PBEsol on HSE06 geometries gives C on Si's site next to Ge on Si's site in beta-Si3N4 (space group P63/m) (charge -1, spin 1/2, about C1 symmetry, nucleus: Si with 4 N at 1.73 to 1.77 Å, 2.99 Å from the atom with the most spin) a net spin on the atom (in its Voronoi cell) of 0.024 electrons.
r²SCAN on HSE06 geometries predicts that C_Si–Cᵢ in 4H-silicon carbide (space group P6₃mc, #186) (4H polytype, charge -1, spin 1/2, on the quasi-cubic site of Si, about Cs symmetry, nucleus: C with 3 C at 1.43 to 1.54 Å, part of the defect and with the most spin) has a net spin on the atom (in its Voronoi cell) of 0.580 electrons.
PBEsol on HSE06 geometries gives N_O–N_O in hexagonal lanthana (charge +3, spin 1/2, on the O site with 4 La at a mean 2.39 Å and the O site with 4 La at a mean 2.39 Å, about Ci symmetry, nucleus: La with 6 O at 2.35 to 3.04 Å and 2 N at 2.58 to 2.61 Å, 2.58 Å from the atom with the most spin, mean of 2 alike) a net spin on the atom (in its Voronoi cell) of 0.050 electrons.
HSE gives Hf_Si–Sn_Si in alpha-quartz silica (space group P3₂21, #154) (charge -1, spin 1/2, about C1 symmetry, nucleus: Sn with 4 O at 1.99 to 2.06 Å, part of the defect and with the most spin) (remark: a lower, rearranged state exists) a net spin on the atom (in its Voronoi cell) of 0.461 electrons, a net s spin on the atom (in its PAW sphere) of 0.293 electrons, a net p spin on the atom (in its PAW sphere) of 0.102 electrons, a net d spin on the atom (in its PAW sphere) of 0.019 electrons and a net f spin on the atom (in its PAW sphere) of 0.011 electrons.
r²SCAN on HSE06 geometries gives N_O–Y_Zr in HZO (space group Pc, #7) (polar orthorhombic phase, Hf and Zr in alternate (001) planes, charge +1, spin 1/2, on the O site with 2 Hf and 1 Zr at a mean 2.11 Å, about C1 symmetry, nucleus: Y with 7 O at 2.15 to 3.02 Å and 1 N at 2.62 Å, part of the defect, 2.62 Å from the atom with the most spin) a net spin on the atom (in its Voronoi cell) of 0.021 electrons.
PBEsol on HSE06 geometries predicts that Bi_Ge–C_Ge in diamond-cubic germanium (at the measured lattice, charge 0, spin 1/2, about C3v symmetry, nucleus: Ge with 4 Ge at 2.45 to 2.46 Å, 5.88 Å from the atom with the most spin, mean of 3 alike) has a net spin on the atom (in its Voronoi cell) of 0.010 electrons.
DD-PBE0 on HSE06 geometries gives Tc on Ti's site in tetragonal SrTiO3 (space group I4/mcm) (charge +1, spin 1, about C1 symmetry, nucleus: Tc with 6 O at 1.89 to 2.01 Å, part of the defect and with the most spin) (remark: some of the distortion may be the host's own) a net spin on the atom (in its Voronoi cell) of 1.409 electrons.
r²SCAN on HSE06 geometries predicts that B_Ge–Fᵢ in zinc-blende GeSi (space group F4̄3m, #216) (an ordered alloy, charge -1, spin 1/2, about Cs symmetry, nucleus: Ge with 4 Si at 2.40 to 2.41 Å, 3.25 Å from the atom with the most spin) (remark: this charge is never the stable one; probably depends on the cell's size) has a net spin on the atom (in its Voronoi cell) of 0.017 electrons.
PBEsol on HSE06 geometries gives Ga on Si's site next to interstitial Co in diamond cubic Si (space group Fd-3m) (charge 0, spin 1, about C3v symmetry, nucleus: Si with 4 Si at 2.34 to 2.39 Å and 1 Co at 2.45 Å, 2.45 Å from the atom with the most spin, mean of 3 alike) a net spin on the atom (in its Voronoi cell) of 0.026 electrons.
PBEsol on HSE06 geometries gives S_O–W_Hf in monoclinic hafnia (space group P2₁/c, #14) (charge 0, spin 1, on the O site with 3 Hf at a mean 2.08 Å, about C1 symmetry, nucleus: Hf with 6 O at 2.03 to 2.34 Å and 1 S at 2.39 Å, 4.4 Å from the atom with the most spin) a net spin on the atom (in its Voronoi cell) of 0.024 electrons.
PBEsol on HSE06 geometries predicts that vanadium (V, which isn't a vacancy) on Sn's site in rutile SnO2 (space group P42/mnm) (charge 0, spin 1/2, about D2h symmetry, nucleus: V with 6 O at 1.95 to 1.97 Å, part of the defect and with the most spin) has a net spin on the atom (in its Voronoi cell) of 0.844 electrons.
PBEsol on HSE06 geometries gives P_Ga in cubic gallium phosphide (charge -1, spin 1/2, about C3v symmetry, nucleus: Ga with 4 P at 2.35 to 2.37 Å, 3.11 Å from the atom with the most spin, mean of 3 alike) a net spin on the atom (in its Voronoi cell) of 0.009 electrons.
r²SCAN on HSE06 geometries predicts that Li_Zn–Fᵢ in monoclinic IGZO (space group P2/m, #10) (Ga and Zn ordered in rows, charge -1, spin 1/2, about C1 symmetry, nucleus: F with 1 Li at 1.80 Å, 1 Ga at 1.87 Å and 1 Zn at 2.13 Å, part of the defect, 2.19 Å from the atom with the most spin) has a net spin on the atom (in its Voronoi cell) of 0.073 electrons.
HSE predicts that Al on Si's site next to interstitial H in HfSiO4 (space group I41/amd) (charge -1, spin 1/2, about C1 symmetry, nucleus: Si with 4 O at 1.63 to 1.64 Å, 1.95 Å from the atom with the most spin) (remark: this charge is never the stable one) has a net spin on the atom (in its Voronoi cell) of 0.003 electrons, a net s spin on the atom (in its PAW sphere) of -0.003 electrons, a net p spin on the atom (in its PAW sphere) of -0.003 electrons and a net d spin on the atom (in its PAW sphere) of 0.004 electrons.
PBEsol on HSE06 geometries predicts that F_N–Mn_Ga in wurtzite gallium nitride (space group P6₃mc, #186) (charge +1, spin 5/2, about Cs symmetry, nucleus: Ga with 4 N at 1.90 to 1.97 Å, 3.2 Å from the atom with the most spin, mean of 2 alike) has a net spin on the atom (in its Voronoi cell) of 0.016 electrons.
DD-PBE0 on HSE06 geometries predicts that C on O's site next to Si on Al's site in α-Al2O3 (space group R-3c) (charge +1, spin 1, about C1 symmetry, nucleus: Si with 5 O at 1.78 to 1.92 Å and 1 C at 1.83 Å, part of the defect, 1.83 Å from the atom with the most spin) has a net spin on the atom (in its Voronoi cell) of 0.005 electrons.
PBEsol on HSE06 geometries gives Ga_Zr–La_Zr in monoclinic zirconium dioxide (space group P2₁/c, #14) (charge -1, spin 1/2, about C1 symmetry, nucleus: La with 7 O at 2.24 to 2.52 Å, part of the defect, 4.44 Å from the atom with the most spin) (remark: this charge is never the stable one) a net spin on the atom (in its Voronoi cell) of 0.018 electrons.